First-principles data

Compound  Space group  Case  Functional  Remark  Result
orthorhombic AlN3Sc2  Immm, No. 71  -  PBEsol  -  hole conductivity effective mass (directional harmonic mean) 0.394 mₑ
trigonal MoS2Se2W  P3m1, No. 156  ε_[11-20] = +1%, uniaxial  LDA  -  hole conductivity effective mass (directional harmonic mean) 0.739 mₑ; strain-induced change in total energy 1.194 meV atom⁻¹; uniaxial tensile stress (negative in compression) 2.051 GPa
defect chalcopyrite mercury gallium selenide  -  -2% biaxial strain parallel to (110)  r2SCAN  -  hole conductivity effective mass (directional harmonic mean) 0.285 mₑ; strain-induced change in total energy 5.421 meV atom⁻¹; average in-plane stress (tensile positive) -1.619 GPa
tetragonal Ba2O6TiZr  P4/mmm, No. 123  +1% biaxial strain parallel to (001)  PW91  doubtful  hole conductivity effective mass (directional harmonic mean) 1.285 mₑ
cubic As4Mg3Y2  P-43m, No. 215  -0.75% biaxial strain parallel to (001)  mBJ  -  hole conductivity effective mass (directional harmonic mean) 0.598 mₑ
monoclinic BInN8Y6  C2/m, No. 12  -  LDA  -  hole conductivity effective mass (directional harmonic mean) 0.505 mₑ
tetragonal Cu2HfSe4Zn  I-42m, No. 121  -  PBEsol  doubtful  hole conductivity effective mass (directional harmonic mean) 1.668 mₑ
rhombohedral Al3InP4  R3m, No. 160  (10-10) in-plane biaxial strain of +1.5%, no out-of-plane cell relaxation  WC  -  hole conductivity effective mass (directional harmonic mean) 0.333 mₑ; strain-induced change in total energy 5.772 meV atom⁻¹; average in-plane stress (tensile positive) 2.715 GPa
tetragonal zirconium titanate  P-4m2, No. 115  at 4 GPa  PBE  doubtful  hole conductivity effective mass (directional harmonic mean) 1.175 mₑ
tetragonal BaClF  P4/nmm, No. 129  -  PBEsol  -  hole conductivity effective mass (directional harmonic mean) 1.480 mₑ
hexagonal HgS2Zn  P63mc, No. 186  -  WC  -  hole conductivity effective mass (directional harmonic mean) 0.197 mₑ; second-order elastic constant C12 52.42 GPa; second-order elastic constant C13 50.81 GPa; second-order elastic constant C33 116.8 GPa
Ge2SiN4  Cc  +1.2% shear strain between [100] and [010]  PBEsol  doubtful  hole conductivity effective mass (directional harmonic mean) 1.380 mₑ
monoclinic Ge8SSe4Te3  Pm, No. 6  -  r2SCAN+rVV10  -  hole conductivity effective mass (directional harmonic mean) 0.424 mₑ
cubic double perovskite strontium aluminum tantalate  -  -  PBEsol  doubtful  hole conductivity effective mass (directional harmonic mean) 1.108 mₑ
monoclinic Al2Ga3InN6  Cm, No. 8  -  PBE  -  hole conductivity effective mass (directional harmonic mean) 0.590 mₑ
monoclinic S4Se2Sn3  Cm, No. 8  (001) in-plane biaxial strain of -2.25%, no out-of-plane cell relaxation  LDA  -  hole conductivity effective mass (directional harmonic mean) 0.739 mₑ
monoclinic GaN2Sc  C2/m, No. 12  same cell size and shape as ScInN2  PBE  doubtful  hole conductivity effective mass (directional harmonic mean) 0.262 mₑ
beta-quartz GeO2  P6222  -  PBE  doubtful  hole conductivity effective mass (directional harmonic mean) 3.525 mₑ
monoclinic GeO2Pb  Cm, No. 8  at 2 GPa  GLLB-SC  doubtful  hole conductivity effective mass (directional harmonic mean) 2.450 mₑ
trigonal AlBInN3  P3m1, No. 156  -  WC  -  hole conductivity effective mass (directional harmonic mean) 0.535 mₑ
trigonal Cd3H4O5  P-3m1, No. 164  -  r2SCAN+D4  doubtful  hole conductivity effective mass (directional harmonic mean) 1.075 mₑ
MoSSe  P-6m2  +6.75% shear strain between [11-20] and [1-100]  PBE+D3(BJ)  -  hole conductivity effective mass (directional harmonic mean) 0.782 mₑ; strain-induced change in total energy 21.11 meV atom⁻¹; τ 5.385 GPa
triclinic NbO6SbTi  P-1, No. 2  -0.5% biaxial strain parallel to (001)  r2SCAN  -  hole conductivity effective mass (directional harmonic mean) 1.113 mₑ; strain-induced change in total energy 0.576 meV atom⁻¹; average in-plane stress (tensile positive) -1.175 GPa
SnGeSb4Te8  -  sheet, +2% uniaxial strain along a shortest lattice vector  PBE  -  hole conductivity effective mass (directional harmonic mean) 0.431 mₑ; strain-induced change in total energy 2.018 meV atom⁻¹; uniaxial membrane stress (negative in compression) 1.515 N/m